## amorphous In-Ga oxide (In:Ga = 2:1), O atom (bonded to 3 In and 1 Ga; 3.89 Å from the defect) at an O vacancy (charge 0; the missing O was bonded to 2 In and 1 Ga; nearest metals In at 1.7 Å, Ga at 1.9 Å, In at 2.4 Å, In at 3.4 Å and In at 3.4 Å)
r²SCAN results
remark: not checked against measurements; a learned potential made the glass; it may ionize in a larger cell; with the core hole its sign may differ
initial-state O 1s binding-energy shift (relative to its element's mean in the defect-free film): 0.44 eV
initial-state O 1s binding-energy shift (relative to the same atom without the defect): -0.04 eV